| Compound | Space group | Case | Theory | Result |
|---|---|---|---|---|
| WO3 | Pm-3m | +0.8% biaxial strain in the (110) plane | DFT (LDA) | E_strained − E_unstrained 2.316 meV/atom; mean biaxial stress (tension positive) 3.645 GPa |
| LaYLuScO6 | R3 | - | DFT-PBEsol | calculated Eg 3.91 eV |
| Ba4Sb3 | I-43d | - | DFT-PBEsol | volume per atom 39.8 A^3/atom |
| HgZn2SeTe2 | I-4m2 | - | PBEsol+D3(BJ) | K0 53 GPa |
| α-quartz GeO2 | P3_221 | - | DFT (r2SCAN) | conduction-band effective mass 0.41 m0 |
| TiSn3S6Se2 | Cm | under biaxial strain of +2.4% in the (001) plane, other dimensions fixed | DFT-PBEsol | E_strained − E_unstrained 6.986 meV/atom; mean biaxial stress (tension positive) 2.017 GPa |
| TiFe5O8 | R-3m | - | PBE+U | cell parameter a 6.035 Å; c-axis lattice parameter 14.99 Å |
| Ir2CoAl3 | C2/m | - | SevenNet-0 (machine-learned potential) | K0 198 GPa |